Simulation summary

r2SCAN run on monoclinic Pt4Mg7Ba3 (space group C2/m, #12) finished: R(450 nm) = 50 %, R(550 nm) = 61 %, R(633 nm) = 61 %, R(650 nm) = 62 %
r2SCAN run on rhombohedral CuNiMn2Sb2 (space group R3m, #160) finished: R(450 nm) = 51 %, R(550 nm) = 42 %, R(633 nm) = 37 %, R(650 nm) = 37 %
r2SCAN run on tetragonal Al3Zr12Hf (space group P4/mmm, #123) finished: R(450 nm) = 55 %, R(550 nm) = 58 %, R(633 nm) = 58 %, R(650 nm) = 59 %
r2SCAN run on hcp rhodium metal finished: R(450 nm) = 77 %, R(550 nm) = 77 %, R(633 nm) = 79 %, R(650 nm) = 78 %
r2SCAN run on Hf2GaN (space group R3m) finished: R(450 nm) = 50 %, R(550 nm) = 49 %, R(633 nm) = 50 %, R(650 nm) = 51 %
r2SCAN run on tetragonal Al4Zn3MgBa2 (space group P-4m2, #115) finished: R(450 nm) = 54 %, R(550 nm) = 55 %, R(633 nm) = 58 %, R(650 nm) = 57 %
r2SCAN run on rhombohedral ordered Mg0.5Zn0.5In (space group R-3m, #166) finished: R(450 nm) = 86 %, R(550 nm) = 84 %, R(633 nm) = 83 %, R(650 nm) = 83 %
r2SCAN run on tetragonal Al4Au3PdLa2 (space group P-4m2, #115) finished: R(450 nm) = 51 %, R(550 nm) = 50 %, R(633 nm) = 55 %, R(650 nm) = 57 %
r2SCAN run on CaRuGe2 (space group P21/m) finished: R(450 nm) = 47 %, R(550 nm) = 45 %, R(633 nm) = 45 %, R(650 nm) = 46 %
r2SCAN run on CaAu4Zn2Ga (space group R-3m) finished: R(450 nm) = 76 %, R(550 nm) = 66 %, R(633 nm) = 69 %, R(650 nm) = 69 %
r2SCAN run on NiPS (space group P213) finished: R(450 nm) = 47 %, R(550 nm) = 43 %, R(633 nm) = 40 %, R(650 nm) = 40 %
r2SCAN run on Ti2CoNi (space group P4/mmm) finished: R(450 nm) = 52 %, R(550 nm) = 44 %, R(633 nm) = 39 %, R(650 nm) = 39 %
r2SCAN run on tetragonal CuPt3Fe2 (space group P4/mmm, #123) finished: R(450 nm) = 61 %, R(550 nm) = 61 %, R(633 nm) = 62 %, R(650 nm) = 62 %
r2SCAN run on Eu2O2Te (space group I4/mmm) finished: R(450 nm) = 13 %, R(550 nm) = 8 %, R(633 nm) = 7 %, R(650 nm) = 12 %
r2SCAN run on monoclinic ZnIrY2 (space group P21/m, #11) finished: R(450 nm) = 47 %, R(550 nm) = 47 %, R(633 nm) = 53 %, R(650 nm) = 54 %
r2SCAN run on tetragonal Bi2Pt7PdP2 (space group I4/mmm, #139) finished: R(450 nm) = 57 %, R(550 nm) = 60 %, R(633 nm) = 64 %, R(650 nm) = 65 %
r2SCAN run on orthorhombic Ba2SiN2 (space group Cmce, #64) finished: R(450 nm) = 19 %, R(550 nm) = 22 %, R(633 nm) = 19 %, R(650 nm) = 19 %
r2SCAN run on MgAg3Au4 (space group I4/mmm) finished: R(450 nm) = 62 %, R(550 nm) = 76 %, R(633 nm) = 85 %, R(650 nm) = 86 %
r2SCAN run on CaPdSn3 (space group I4mm) finished: R(450 nm) = 63 %, R(550 nm) = 60 %, R(633 nm) = 58 %, R(650 nm) = 58 %
r2SCAN run on orthorhombic In4AuSr (space group Pmma, #51) finished: R(450 nm) = 73 %, R(550 nm) = 71 %, R(633 nm) = 69 %, R(650 nm) = 69 %
r2SCAN run on hexagonal ordered W0.5Mo0.5Ru3 (space group P-6m2, #187) finished: R(450 nm) = 65 %, R(550 nm) = 63 %, R(633 nm) = 62 %, R(650 nm) = 62 %
r2SCAN run on orthorhombic ZnPt2Mg8 (space group Immm, #71) finished: R(450 nm) = 69 %, R(550 nm) = 66 %, R(633 nm) = 66 %, R(650 nm) = 67 %
r2SCAN run on cubic Cu4NiYb (space group F-43m, #216) finished: R(450 nm) = 51 %, R(550 nm) = 71 %, R(633 nm) = 70 %, R(650 nm) = 67 %
r2SCAN run on tetragonal CuLaGeF (space group P4/nmm, #129) finished: R(450 nm) = 41 %, R(550 nm) = 48 %, R(633 nm) = 38 %, R(650 nm) = 38 %
r2SCAN run on tetragonal ZnCuLaSi2 (space group I-4m2, #119) finished: R(450 nm) = 54 %, R(550 nm) = 51 %, R(633 nm) = 51 %, R(650 nm) = 51 %
r2SCAN run on monoclinic Zn7Au4Ca3 (space group C2/m, #12) finished: R(450 nm) = 65 %, R(550 nm) = 71 %, R(633 nm) = 74 %, R(650 nm) = 74 %
r2SCAN+rVV10 run on PtAlTe4 (space group C2/m) finished: R(450 nm) = 44 %, R(550 nm) = 55 %, R(633 nm) = 55 %, R(650 nm) = 54 %
r2SCAN run on monoclinic BiRhAs (space group P21/c, #14) finished: R(450 nm) = 56 %, R(550 nm) = 55 %, R(633 nm) = 53 %, R(650 nm) = 53 %
r2SCAN run on cubic Ga2Ni6Er3 (space group Im-3m, #229) finished: R(450 nm) = 53 %, R(550 nm) = 66 %, R(633 nm) = 70 %, R(650 nm) = 70 %
r2SCAN run on Sr2CaAu4Zn3 (space group P-4m2) finished: R(450 nm) = 65 %, R(550 nm) = 66 %, R(633 nm) = 67 %, R(650 nm) = 67 %
r2SCAN run on tetragonal IrRhFe (space group I4mm, #107) finished: R(450 nm) = 72 %, R(550 nm) = 73 %, R(633 nm) = 74 %, R(650 nm) = 74 %
r2SCAN run on tetragonal MoSi (space group P4/nmm, #129) finished: R(450 nm) = 49 %, R(550 nm) = 53 %, R(633 nm) = 55 %, R(650 nm) = 55 %